DFT results

I4/mcm Ba3SiO5(112) on Fd-3m MgSc2S4(110) | r2SCAN+rVV10 | work of separation: 1.30 J/m² | shortest distance across: 1.91 Å | interface dipole: -2.95 eV
rhombohedral BiAlO3 (11-20) with a CrB-type TaB (111) overlayer | r2SCAN+rVV10 (remark: this method failed a lab check: work of separation) | work of separation: 2.50 J/m²
AlAs1−xSbx (x = 0.25)/GaAs1−xSbx (x = 0.4375) heterojunction grown on GaAs0.5625Sb0.4375(001) | HSE06+SOC | electron barrier from the first layer into the second: -0.211 eV | hole barrier from the first layer into the second: -0.575 eV | computed first layer's gap: 1.544 eV | computed second layer's gap: 0.758 eV
Ag3Sb/3C-SiC (100) Schottky junction | r2SCAN with HSE06 band edges (remark: this method failed its lab check) | electron barrier: 0.09 eV | hole barrier: 2.13 eV
InxGa1−xP (x = 0.875)/CdS heterojunction grown on In0.875Ga0.125P(110) | HSE06+SOC (remark: this method failed a lab check: barrier for electrons) | electron barrier from the first layer into the second: -0.242 eV
film of hexagonal LaZn5 (10-10) on orthorhombic perovskite BaTiO3 (100) | r2SCAN+rVV10 with HSE06 band edges (remark: this method failed a lab check: a barrier's change between two metals on one substrate) | electron barrier: 0.22 eV | hole barrier: 3.30 eV
cubic TiW (111) [bcc (111)] with a hexagonal C (0001) overlayer | r2SCAN+rVV10 | work of separation: 1.93 J/m² | shortest distance across: 2.18 Å | contact potential: 1.09 eV
film of crystalline IrTa on amorphous HfSiO4 | r2SCAN (remark: a learned potential made the glass) | work function of the parted electrode: 4.507 eV | unrelaxed work of separation: 2.637 J/m²
Fe2CuGe2/AlAs (110) Schottky junction | r2SCAN with HSE06 band edges (remark: this method failed its lab check) | electron barrier: 0.66 eV | hole barrier: 1.33 eV
crystalline ReZr on amorphous ZrO2 with 2 O/nm² between them | r2SCAN with HSE06 band edges (remark: a learned potential made the glass; doubtful) | hole barrier: 4.161 eV
trigonal HfSe2 (0001) with a CuAu-type NbIr (101) overlayer | r2SCAN+rVV10 | shortest distance across: 2.52 Å | interface dipole: -0.64 eV
Pnma NiGe(001) on P63mc GaN(11-20) | r2SCAN+rVV10 | shortest distance across: 1.90 Å | interface dipole: -0.15 eV